* Au₂GeInLa (P4/nmm): r2SCAN volume-normalized absorption cross section of a small nanosphere in water (400–700 nm) 16 μm²/μm³, volume-normalized absorption cross section of a small nanosphere in water (700–1350 nm) 7.2 μm²/μm³
* Br₆Cl₂MgNa₆ (Fm3̄m): r2SCAN+SOC magnitude of the valence-band spin splitting 0.00 meV, valence-band spin-splitting coefficient α 0.00 eV Å, spin splitting of the conduction band 0.00 meV, k-linear conduction-band spin-splitting coefficient 0.00 eV Å
* Y2Te3 (P-1): r2SCAN+rVV10 electron DOS effective mass 2.0 mₑ, effective density of states at the conduction band edge at 300 K 6.9e+19 cm⁻³, energy separation to the next conduction band 0.10 eV, hole effective mass 0.50 mₑ, m_h* (DOS) 0.77 mₑ, effective density of states at the valence band edge at 300 K 1.7e+19 cm⁻³
* Co₃Mn (P4/mmm): r2SCAN distance between nearest cobalt atoms 2.46 angstrom, minimum manganese–cobalt bond distance d_min 2.46 angstrom
* NbRhZn (Imm2): r2SCAN lightness in the CIE L*a*b* color space 76, a* 2, yellowness (b*) 1, C* (CIELAB color) 2
* AgZnF6 (R-3): r2SCAN electric field gradient V_zz at Ag -14.8 ×10²¹ V/m², asymmetry parameter of the electric field gradient at Ag 0.24, electric field gradient V_zz at Zn -3.71 ×10²¹ V/m², asymmetry parameter of the electric field gradient at Zn 0.43, Zn quadrupolar coupling magnitude 10.9 MHz, highest Zn NQR frequency 3.17 MHz
* LiSrBr3 (C2/c): r2SCAN+rVV10 hole effective mass along [010] 1.3 mₑ, m_h* (9° from c) 2.7 mₑ, hole effective mass at 9 degrees from the direction perpendicular to the bc plane 9.6 mₑ
* Ba₂Ge₂In₃ (C2/m): r2SCAN Ba 5d contribution to N(E_F) in states per eV per Ba atom 0.41, In 5s contribution to N(E_F) in states per eV per In atom 0.082, In 5p contribution to N(E_F) in states per eV per In atom 0.31, Ge 4s contribution to N(E_F) in states per eV per Ge atom 0.019, Ge 4p contribution to N(E_F) in states per eV per Ge atom 0.27